Computed values

Compound; Case; Theory; Quadrupole coupling constant CQ(²⁷Al) [MHz]; Asymmetry parameter of the electric-field-gradient (EFG) tensor; Voronoi spin population of the atom [electrons]; net s-electron spin within the atom's projector augmented-wave sphere [electrons]; Site-projected net spin of p character (PAW sphere) [electrons]; Integrated d spin density inside the atomic PAW sphere [electrons]
α-Al2O3; vacancy–Zn defect pair (v_O–Zn_Al), charge 0, spin 1/2, about C1 symmetry, nucleus: Al with 5 O at 1.79 to 1.98 Å, 2.79 Å from the atom with the most spin; HSE06; 6.05; 0.37; 0.082; 0.003; 0.008; 0.006